compound  space group  theory  result  measured
monoclinic Li4Co3Ti3Nb2O16  Cm  r²SCAN  theoretical density 4.47 g/cm³; formation energy ΔEcp relative to the most competing phases 35 meV/atom; E_coh 5.87 eV per atom  -
monoclinic Dy2MgSnO6  P21/c  r²SCAN  theoretical density 7.88 g/cm³; formation energy ΔEcp relative to the most competing phases 20 meV/atom  -
triclinic Ca16Sn15PO48  P-1  r²SCANh  theoretical density 5.50 g/cm³; formation energy ΔEcp relative to the most competing phases 68 meV/atom  -
BaMgO2  Pnma  r²SCAN  theoretical density 5.39 g/cm³; formation energy ΔEcp relative to the most competing phases 101 meV/atom; E_coh 5.12 eV per atom  -
cubic Mn12Fe17  I-43m  r²SCAN  theoretical density 7.44 g/cm³; formation energy ΔEcp relative to the most competing phases 180 meV/atom; E_coh 3.89 eV per atom; DOS at the Fermi level 0.75 per eV per atom  -
L12 ScPt3  Pm-3m  r²SCAN+rVV10  theoretical density 16.82 g/cm³; formation energy ΔEcp relative to the most competing phases -137 meV/atom; E_coh 6.76 eV per atom; DOS at the Fermi level 0.72 per eV per atom  -
triclinic K2BaBr6  P-1  r²SCAN+rVV10  theoretical density 3.80 g/cm³; formation energy ΔEcp relative to the most competing phases 41 meV/atom; E_coh 3.15 eV per atom  -
monoclinic La2IrZn3  Cm  r²SCAN  theoretical density 8.59 g/cm³; formation energy ΔEcp relative to the most competing phases 28 meV/atom; E_coh 3.75 eV per atom; DOS at the Fermi level 0.57 per eV per atom  -
inverse trirutile Cr2WO6  P42/mnm  r²SCAN+U  theoretical density 6.81 g/cm³; formation energy ΔEcp relative to the most competing phases -19 meV/atom  density = 6680 kg/m³
CaNi4Sn2  I4/mcm  r²SCAN+rVV10  theoretical density 7.56 g/cm³; formation energy ΔEcp relative to the most competing phases -18 meV/atom; E_coh 4.44 eV per atom; DOS at the Fermi level 0.56 per eV per atom  -
T2-phase sodium metaniobate  -  r²SCAN  theoretical density 4.58 g/cm³; formation energy ΔEcp relative to the most competing phases 15 meV/atom; E_coh 5.93 eV per atom  NaNbO3 (orthorhombic, Pbcm): density = 4.55 g/cm³
monoclinic Ti2SbS6  C2/m  r²SCAN+rVV10  theoretical density 3.57 g/cm³; formation energy ΔEcp relative to the most competing phases 46 meV/atom; E_coh 4.51 eV per atom; DOS at the Fermi level 0.23 per eV per atom  -
tetragonal AcAu3Si  I4mm  r²SCAN  theoretical density 12.82 g/cm³; formation energy ΔEcp relative to the most competing phases -29 meV/atom; E_coh 4.38 eV per atom; DOS at the Fermi level 0.45 per eV per atom  -
Sc2MoO6  P42/mnm  r²SCAN+U  theoretical density 4.45 g/cm³; formation energy ΔEcp relative to the most competing phases 44 meV/atom  -
monoclinic Rb2Cu2ThS4  C2/m  r²SCAN  theoretical density 4.97 g/cm³; formation energy ΔEcp relative to the most competing phases 5 meV/atom; E_coh 4.43 eV per atom  -
orthorhombic BaMg2O3  Immm  r²SCAN  theoretical density 4.90 g/cm³; E_coh 5.19 eV per atom  -
Mg3TiO2(BO3)2  Pmc21  r²SCAN  theoretical density 3.33 g/cm³; formation energy ΔEcp relative to the most competing phases 10 meV/atom; E_coh 6.19 eV per atom  Mg3TiO2(BO3)2 (warwickite, Pnma): density = 3.35 g/cm³
rocksalt-derived Mg2NbN3  C2/m  r²SCAN  theoretical density 4.89 g/cm³; formation energy ΔEcp relative to the most competing phases 16 meV/atom; E_coh 5.26 eV per atom  -
pyrite-type GeN2  Pa-3  r²SCAN+rVV10  theoretical density 6.57 g/cm³; formation energy ΔEcp relative to the most competing phases 272 meV/atom; E_coh 4.46 eV per atom  -
Hf2CuSb3  P-4m2  r²SCAN  theoretical density 10.04 g/cm³; formation energy ΔEcp relative to the most competing phases 52 meV/atom; E_coh 4.46 eV per atom; DOS at the Fermi level 0.49 per eV per atom  -
monoclinic CeTi2O6  C2/c  r²SCAN  theoretical density 5.20 g/cm³; formation energy ΔEcp relative to the most competing phases 40 meV/atom; E_coh 6.79 eV per atom  -
monoclinic Pt11ZnGe24  P2/m  r²SCAN  theoretical density 10.27 g/cm³; formation energy ΔEcp relative to the most competing phases 42 meV/atom; E_coh 4.64 eV per atom; DOS at the Fermi level 0.30 per eV per atom  -
orthorhombic LaSn2  Cmmm  r²SCAN+rVV10  theoretical density 7.17 g/cm³; formation energy ΔEcp relative to the most competing phases 15 meV/atom; E_coh 4.47 eV per atom; DOS at the Fermi level 0.46 per eV per atom  -
Ag4SnSe5  P21/c  r²SCAN+rVV10  theoretical density 7.11 g/cm³; formation energy ΔEcp relative to the most competing phases 36 meV/atom; E_coh 3.14 eV per atom; DOS at the Fermi level 0.48 per eV per atom  -
rhombohedral Ba2PbB6O12  R-3c  r²SCAN+rVV10  theoretical density 4.48 g/cm³; formation energy ΔEcp relative to the most competing phases 28 meV/atom; E_coh 6.50 eV per atom  -
monoclinic Mg2Ni3O8  C2/m  r²SCAN+U  theoretical density 4.68 g/cm³; formation energy ΔEcp relative to the most competing phases 74 meV/atom  -
Sc5S2  C2/c  r²SCAN+rVV10  theoretical density 3.42 g/cm³; formation energy ΔEcp relative to the most competing phases 93 meV/atom; E_coh 5.03 eV per atom; DOS at the Fermi level 0.83 per eV per atom  -
Bi3InTe6  R3m  r²SCAN+rVV10  theoretical density 6.97 g/cm³; formation energy ΔEcp relative to the most competing phases 16 meV/atom; E_coh 2.80 eV per atom  -
tetragonal La5In2Ge  I4/mcm  r²SCAN  theoretical density 6.42 g/cm³; formation energy ΔEcp relative to the most competing phases 25 meV/atom; E_coh 4.17 eV per atom; DOS at the Fermi level 0.78 per eV per atom  -
Li2CuO2  Immm  r²SCAN  theoretical density 3.75 g/cm³; E_coh 4.10 eV per atom  density = 3.68 g/cm³ (single crystal, X-ray diffraction)
tetragonal Pd15InBi4  P4/mmm  MS2  theoretical density 12.78 g/cm³; DOS at the Fermi level 0.56 per eV per atom  -
orthorhombic CuZn3InS5  C2221  r²SCAN  theoretical density 4.40 g/cm³; formation energy ΔEcp relative to the most competing phases 3 meV/atom; E_coh 3.38 eV per atom  -